Formula & System & Method & Result \\
\hline
the reactant complex of the gas-phase oxidative addition NiCl2 + HI → NiHCl2I & triplet & ωB97X-D3(BJ) & ΔS(298 K, 1 bar) relative to separated reactants -105.1 J/(mol K); Σq_Hirshfeld (atoms of reactant 1) -0.29 e; spin density summed over the first reactant's atoms 1.90 \\
intermediate structure in the gas-phase conversion of RuH$_2$(PF$_3$)$_3$ and SiH$_4$ into RuH$_3$(SiH$_3$)(PF$_3$)$_3$ by oxidative addition & singlet, with both the reactant and the product bonds & ωB97X-D3(BJ) & ΔS(298 K, 1 bar) relative to separated reactants -163.2 J/(mol K); d(H–Si) of the additional bond between the reactants 2.03 Å; Σq_Hirshfeld (atoms of reactant 1) 0.10 e \\
intermediate of the gas-phase ligand exchange Sc(Me-amd)Cp2 + Si2H6 → ScHCp2 + CH3NC(CH3)N(CH3)SiH2SiH3 & singlet, with both the old and the new bonds; Me-amd: N,N'-dimethylacetamidinate & ωB97X-D3(BJ) & ΔS(298 K, 1 bar) relative to separated reactants -212.5 J/(mol K); d(Sc–Si) of the additional bond between the reactants 3.16 Å; order of the additional scandium-silicon bond between the two reacting species from Mayer analysis 0.21; Σq_Hirshfeld (atoms of reactant 1) 0.20 e \\
exit-channel complex of the gas-phase GaF$_3$ + SiCl(CH$_3$)$_3$ → GaClF$_2$ + SiF(CH$_3$)$_3$ ligand exchange & singlet spin state & ωB97X-D3(BJ) & ΔS(298 K, 1 bar) relative to separated reactants -144.2 J/(mol K); Σq_Hirshfeld (atoms of reactant 1) -0.15 e \\